Calculated properties

1. BeZn₃Te₄ in I4̄2m, (100) facet, 11.9 Å thick layer: r2SCAN theoretical smallest direct gap 1.372 eV
2. Cd₂SiO₄ in Fddd, (001) facet, 5.9 Å thick layer: HSE06 theoretical smallest direct gap 2.874 eV
3. Li₂S in P6₃/mmc, (112̄0) facet, 3.9 Å thick layer: LAK theoretical smallest direct gap 3.292 eV
4. RaPo in Fm3̄m: HSE06 theoretical smallest direct gap 2.193 eV
5. AcOCl in P4/nmm: optPBE-vdW theoretical smallest direct gap 4.582 eV
6. ZrS3 in P21/m, sheet, 1 layer: HISS theoretical smallest direct gap 2.435 eV; vs lab value: bulk ZrS3 (ZrSe3 type, P21/m): smallest direct gap = 2.57 eV (single crystal, E perpendicular to b, optical absorption)
7. BeZn₂SeTe₂ in P3m1: r²SCAN+SOC theoretical smallest direct gap 1.058 eV
8. LiCaCoH6 in F-43m, (110) surface, 4.7 Å film: HSEsol theoretical smallest direct gap 4.727 eV